With rSCAN, we obtain for Cd3ZnTe2S2 in Pmm2 (remark: doubtful: it includes the strain energy of another functional's geometry) an energy of mixing from Cd3ZnS4 and Cd3ZnTe4 in the Pmm2 structure of 41.86 meV/atom.